Calculated properties

Compound, Space group, System, Functional, Remark, Result, measured
monoclinic Ba2SrIn2As2P2, "Cm, No. 8", -, r2SCAN meta-GGA, -, directional harmonic mean hole mass ⟨1/mh*⟩⁻¹ 0.689 m_0; highest Gamma-point phonon wavenumber of the calculated cell 298.4 cm-1; energy relative to the composition-weighted average of Ba2SrIn2As4 and Ba2SrIn2P4 in their C2/m forms 3.450 meV per atom, -
orthorhombic CoPS, "Pmn2_1, No. 31", +2% strain applied along the [100] axis, B1WC, -, calculated VBM–CBM gap 1.3 eV, "unstrained CoPS (pyrite-type derivative, tetragonal): band gap 0.4 eV (298 K)"
tetragonal In4BiSb3, "I4mm, No. 107", -, r²SCAN+D4, -, electronic DOS in a window of about ±0.2 eV centered on the Fermi energy 0.314 states/eV per atom, -
beta-Sn, I41/amd, -, r2SCAN meta-GGA, -, intrinsic resistivity at 300 K 11 μΩ-cm, resistivity 11.4 μΩ cm (average value)
rhombohedral Hf2PdN, "R-3m, No. 166", -, HSE06 hybrid DFT, doubtful: it includes the strain energy of another functional's geometry, ΔEf -1.2 eV per atom, -
hexagonal ordered Cs0.5Rb0.5Br, "P-6m2, No. 187", (1+1) SL, DFT (PBEsol), -, mean electronic dielectric constant ε∞ 2.648; long-wavelength index of refraction (isotropic average) 1.627; birefringence (ne − no) 0.040, -
RbK2TlBr4, P2/m, "+3.6% biaxial strain in the (001) plane, other dimensions held", r2SCAN meta-GGA, without LO-TO splitting, ω_max(Γ) 115 cm-1, -
tetragonal ordered In0.75Ga0.25Sb, "P-4m2, No. 115", -, vdW-DF2, -, cell volume per atom 38 Å^3/atom, -
tetragonal ordered Sc0.25Ga0.25Al0.5N, "P4mm, No. 99", at 6 GPa, optB88-vdW, -, calculated minimum direct band gap 0.744 eV, -
tetragonal Co4Nb3V, "I4/mmm, No. 139", -, r2SCAN meta-GGA, -, calculated density 8.846 g cm⁻³; average nearest-neighbor distance ⟨dNN⟩ 2.628 Å; unit-cell parameter a 5.450 Å; unit-cell parameter c 7.146 Å; average distance from V to its 12 nearest neighbors 2.660 Å; average distance from Nb to its 12 nearest neighbors 2.660 Å, -
trigonal W2CrSe4Te2, "P3m1, No. 156", -, HSE06 hybrid DFT, not the ground state; doubtful: it includes the strain energy of another functional's geometry, ΔEf -0.3 eV per atom, -
HfSeH2, Pmn21, -, DFT (PBEsol), -, "electronic DOS in a window of about ±0.2 eV centered on the Fermi energy 0.009 states/eV per atom; modulus of rigidity (Hill average) 79.14 GPa; Young's modulus (Voigt–Reuss–Hill average) 192.1 GPa; VRH Poisson's ratio 0.214; longitudinal sound velocity vl (polycrystalline) 4.833 km s⁻¹; speed of sound (shear waves, polycrystal) 2.917 km s⁻¹", -